- Au₂In₆Sn in P3̄m1, (101̄0) surface, 16.1-Å-thick slab: DFT-r2SCAN γ_surf 0.61 J m-2
- Fe₂Ni₅ in R3̄m, (112̄0) surface, 4.9-Å-thick slab: DFT-PBEsol γ_surf 2.71 J m-2
- K₂TiF₅ in Immm, (100) surface, 8.0-Å-thick slab: DFT-r2SCAN γ_surf 0.49 J m-2
- Ca₂RuZn₆ in P3̄m1, (0001) surface, 11.6-Å-thick slab: r²SCAN+SOC γ_surf 0.86 J m-2
- CoAuSn₄ in P4/mmm, (101) surface, 14.8-Å-thick slab: PET-OMat-S (machine-learned potential) γ_surf 0.39 J m-2
- La₂CrO₆ in C2/c, (001) surface, 16.0-Å-thick slab: SevenNet-l3i5 (machine-learned potential) γ_surf 0.57 J m-2
- Sc₃CoGa₃Sn₂ in P6̄2m, (101̄0) surface, 18.0-Å-thick slab: DFT-PBEsol γ_surf 0.99 J m-2
- ordered Mg₀.₅Cd₀.₅S in Pna2₁, (010) surface, 4.1-Å-thick slab: HSE12 (remark: doubtful: it includes the strain energy of another functional's geometry) γ_surf 0.42 J m-2
- SrIr₂CuGa₄ in R3̄m, (112̄0) surface, 6.3-Å-thick slab: DFT-r2SCAN γ_surf 1.06 J m-2
- NaPSe₃ in C2/m, (010) surface, 15.3-Å-thick slab: GAM (remark: doubtful: it includes the strain energy of another functional's geometry) γ_surf 0.17 J m-2
- TaAuAg in P4/nmm, (110) surface, 4.0 Å film: DFT-r2SCAN γ_surf 1.64 J m-2
- Sc₂CoSi₂ in P4/mbm, (100) surface, 12.2-Å-thick slab: MACE-MPA-0 (machine-learned potential) γ_surf 1.64 J m-2
- Pd₃Ni in I4/mmm, (100) surface, 5.7-Å-thick slab: DFT-PBEsol γ_surf 2.00 J m-2
- ordered MgZr₀.₅Ti₀.₅ in P4mm, (110) surface, 6.3-Å-thick slab: r²SCAN+D3(BJ) γ_surf 1.60 J m-2
- VNbCSn in P6̄m2, (112̄0) surface, 7.9-Å-thick slab: DFT-r2SCAN γ_surf 2.01 J m-2
- NiAu₄ in I4/m, (110) surface, 8.9-Å-thick slab: DFT-r2SCAN γ_surf 1.21 J m-2
- ordered Ba₀.₂₅Ca₀.₇₅Se in P4/mmm, (110) surface, 15.3-Å-thick slab: DFT-PBEsol γ_surf 0.30 J m-2
- MnFe2CoNi2 in P4/mmm, (110) surface, 6.9 Å film: DFT-r2SCAN (remark: doubtful: it includes the strain energy of another functional's geometry) γ_surf 1.86 J m-2
- SrPdTe in I4₁md, (110) surface, 9.4-Å-thick slab: DFT-r2SCAN γ_surf 0.55 J m-2
- La2O3-type U₂N₃, (0001) surface, 11.3-Å-thick slab: SevenNet-l3i5 (machine-learned potential) γ_surf 1.14 J m-2
- Ba₂LaAg₆ in P6/mmm, (101̄0) surface, 7.2-Å-thick slab: DFT-PBEsol γ_surf 0.75 J m-2
- KAlS₂ in C2/c, (001) surface, 7.6-Å-thick slab: DFT-r2SCAN γ_surf 0.59 J m-2
- CsNaTe in P4/nmm, (100) surface, 13.1-Å-thick slab: DFT-r2SCAN γ_surf 0.30 J m-2
- Pb₂Sn₂SeTe₃ in C2/m, (100) surface, 7.3-Å-thick slab: PET-MAD-S 1.6 (machine-learned potential) γ_surf 0.58 J m-2